Simulation summary

Q: What does r2SCAN+rVV10 give for glassy HfO₂-ZrO₂-Al₂O₃ (43.3 mol% ZrO₂ and 11.1 mol% Al₂O₃, balance HfO₂) (remark: a learned potential made the glass; this method failed its lab check; its conductivities tend to be low)?
A: The Allen-Feldman thermal conductivity at 300 K is 0.914 W/(m K) and the coefficient of thermal diffusivity at 300 K is 0.360 mm²/s.

Task: estimate the r2SCAN+rVV10 result for amorphous As27In15S58 (remark: a learned potential made the glass; this method failed its lab check; its conductivities tend to be low).
Answer: Allen-Feldman thermal conductivity at 300 K 0.215 W/(m K) and coefficient of thermal diffusivity at 300 K 0.144 mm²/s

Q: What does r2SCAN+rVV10 give for glassy Sb₂₈Se₇₂ (remark: a learned potential made the glass; this method failed its lab check; its conductivities tend to be low)?
A: The Allen-Feldman thermal conductivity at 300 K is 0.155 W/(m K) and the coefficient of thermal diffusivity at 300 K is 0.117 mm²/s.

Q: What does r2SCAN+rVV10 give for amorphous In49Sn37Si14 oxide (remark: a learned potential made the glass; this method failed its lab check; its conductivities tend to be low)?
A: The Allen-Feldman thermal conductivity at 300 K is 0.708 W/(m K) and the coefficient of thermal diffusivity at 300 K is 0.298 mm²/s.